r²SCAN+SOC predicts that Sn on the Sb site (Sn(Sb)) in Ba2NiO6Sb (No. 225) (substituted fraction x = 1/4) has a substitution energy of 0.30 eV.

r²SCAN predicts that a neutral Se interstitial in Sc4BiSe3 (Pmmm) (32-atom cell) has a maximum change in position of a host atom of 0.926 Å.